Ga substituting for Zn in CdZnI4 (P-4m2) (1 in 4) was studied in HSE06+D3(BJ), where its theoretical widest band gap in the vicinity of the Fermi level equals 1.555 eV and its theoretical HOMO-LUMO gap equals 0.000 eV.

The neutral H_i defect in yttrium fluoroselenide (Pnma, No. 62) (24-atom cell, from the pure elements) was studied in DFT-PBEsol, where its defect formation enthalpy ΔHf equals 1.79 eV.

Within DFT-HSE06, the neutral H_i defect in Pt3Cu2Al3 (P4mm, No. 99) (32-atom cell, from the pure elements) (remark: doubtful: it includes the strain energy of another functional's geometry) is found to have a defect formation enthalpy ΔHf of 0.43 eV.

The neutral V_Te defect (next to 6 Sb) in silver antimony telluride (P-3m1, No. 164) (36-atom cell) was studied in optB88-vdW (remark: doubtful: the cells may differ in a second way, such as a distortion that only some of them made, so their differences needn't come from the stated change), where its density of states within about 0.4 eV of the Fermi energy equals 0.402 states/eV per atom.